Calculated properties

Crystal; Space group; System; Functional; Remark; Result
orthorhombic SrIn₂O₄; #62; -; HSE06 with spin-orbit coupling where it matters, at 300 K; -; density-of-states mass of the holes in HSE06 12.70 mₑ
orthorhombic Ag₃Au₂Sn; #70; -; DFT (PBEsol); -; "shear modulus 25 GPa; Young's modulus 71 GPa"
chalcopyrite MgGeP₂; -; temperature: 300; HSE06 hybrid DFT; -; "lattice thermal conductivity in its best direction at 300 K by the Boltzmann equation in HSE06 26.36 W/(m K); mean lattice thermal conductivity with one isotope of each element at 300 K by the Boltzmann equation in HSE06 25.58 W/(m K); share of the heat-carrying phonons' scattering that is by four-phonon collisions at 300 K by the Boltzmann equation in HSE06 6.5 %; free path beyond which half of the heat is carried at 300 K by the Boltzmann equation in HSE06 203.6 nm; lattice thermal conductivity along a at 300 K by the Boltzmann equation in HSE06 23.17 W/(m K); lattice thermal conductivity along b at 300 K by the Boltzmann equation in HSE06 23.17 W/(m K)"
orthorhombic Co₂Si; -; -; r2SCAN+DMFT at 600 K with a fixed double counting; with mostly assumed scattering; paramagnet's electronic thermal conductivity at 600 K by DMFT 15.9 W/(m K)